Calculated properties

r2SCAN predicts that AlAuAg2 [P4/nmm, #129] has a Vzz at the Au nucleus of 2.05 ×10²¹ V/m², an EFG asymmetry parameter η at the Au site of 0.00, an Au NQCC (absolute value) of 27.0 MHz and a highest zero-field quadrupole resonance frequency of the Au nuclei of 13.5 MHz.

HSE06 predicts that a Co substitutional on Ti (CoTi) in TiO2 glass (remark: this method failed its lab check; a learned potential made the glass; the carrier often lies away from the defect) has a standard deviation of the (-2/-3) charge transition level above the VBM across sites of 0.09 eV.